When rhombohedral YMg2SbO6 in R3, rhombohedral (+3.6% shear, axes [0001] and [1-100]) is calculated with r2SCAN, the energy difference ΔE with respect to the unstrained lattice is 4.126 meV atom⁻¹ and the shear stress component is 3.108 GPa.

We ran r2SCAN on orthorhombic WBa2O5 in Pnma, orthorhombic (+1.5% equibiaxial strain in (001), other strain components zero) and found that its energy difference ΔE with respect to the unstrained lattice is 3.521 meV atom⁻¹ and its mean in-plane stress σ_∥ (positive = tensile) is 2.752 GPa.